Compound; System; Theory; Remark; Segregation energy from a substitutional site in bulk Ru (negative if bound) [eV]
P at the [1-100](11-24) STGB in hcp Ru (tilt axis [1-100], boundary plane (11-24)); Ru substitutional site, 1.2 Å off the boundary plane, 1 solute/0.65 nm²; r²SCAN; this method missed its lab check; -1.90